Computed values

formula & symmetry & functional & electronic density of states at the Fermi level N(E$_{F}$) [per eV per atom] \\
\hline
Ni4Sb & I4/m & r²SCAN & 0.79 \\